DFT results

* Ti8Fe3Ni [P422]: PET-OMat-S (machine-learned potential) ΔEf -0.2 eV/atom
* tetragonal CaRhSi [P4/nmm, #129]: vdW-DF-cx ΔEf -0.8 eV/atom